Within ωB97M-V/SMD//B3LYP-D4 with no outer waters, the aqueous conversion of [Zn(C2H3O2)3(H2O)3]⁻ (octahedral, singlet, ligand bound by 3 carboxyl O) to [Zn(C2H3O2)3]⁻ (octahedral, singlet, ligand bound by 6 carboxyl O) (balanced by liquid water; ligand, in any protonation state: acetate) (remark: not checked against measurements) is found to have a ΔG°(25 °C) of -18.0 kJ/mol.